Calculated properties

## wurtzite aluminum nitride, (C_N + Li_Al) complex, charge 0, spin 1/2, about Cs symmetry, nucleus: Al with 3 N at 1.87 to 1.89 Å and 1 C at 2.21 Å, 2.21 Å from the atom with the most spin, mean of 2 alike
hybrid DFT (HSE06) results
remark: this charge is never the stable one; the isotropic part lacks core polarization
isotropic hyperfine parameter a for ²⁷Al: 23.4 MHz
b(²⁷Al) = (A∥ − A_iso)/2: 9.37 MHz